Computed values

La$_2$SbTe (space group R$\bar{3}$m)
functional: DFT-LDA
shear modulus G: 32 GPa
tensile modulus: 83 GPa

GeSiSb2As2 (space group P3m1)
functional: r2SCAN meta-GGA
bulk modulus B$_0$: 21 GPa

LiSn4Se8 (space group R3m)
functional: r2SCAN meta-GGA
V/N: 26.3 Å³/atom

Fr2O (space group Fm-3m)
functional: r²SCAN+rVV10
E$_f$: -0.99 eV/atom

La$_4$FeIr$_5$ (space group C2/m)
functional: DFT (PBEsol)
computed bandgap: 0.00 eV

HfNbC$_2$ (space group P6$_3$/mmc)
functional: r2SCAN meta-GGA
total magnetic moment per atom: 0.00 Bohr magnetons per atom

W5Mo3Se8S16 (space group C2), (001) surface, against: water
functional: band alignment (HSE06, as a correction to r²SCAN+rVV10)
remark: the crystal distorts in a learned potential
HSE06 driving force for photocatalytic H₂ evolution at pH 7: 0.22 eV
VBM offset below the O₂/H₂O redox level at pH 7 (HSE06): 0.33 eV
HSE06 limiting driving force for water splitting at pH 7 on the most stable surface: 0.22 eV

orthorhombic perovskite strontium stannate (112) surface (space group Pnma)
functional: r2SCAN meta-GGA
E$_{surf}$: 1.40 J m⁻²

MgAl$_2$Ge$_2$N$_4$ (space group P$\bar{3}$m1)
functional: r2SCAN meta-GGA
shear modulus G: 43 GPa
tensile modulus: 104 GPa

NdTiSbO$_6$ (space group P$\bar{1}$), gap: HSE06, wavelength: 589, thickness: 500
functional: r²SCAN with independent particles and HSE06's gap, where absorption reaches 1 per μm
remark: 0.42 eV above the gap
threshold energy hν for an absorption coefficient of 1 per micron: 4.76 eV

Mg$_3$Al$_{14}$O$_{24}$ (space group P$\bar{3}$m1)
functional: r2SCAN meta-GGA
E$_f$: -3.24 eV/atom

La$_2$Zr$_3$Ru$_2$SnTe (001) surface (space group P4/nmm)
functional: r2SCAN meta-GGA
workfunction: 3.26 eV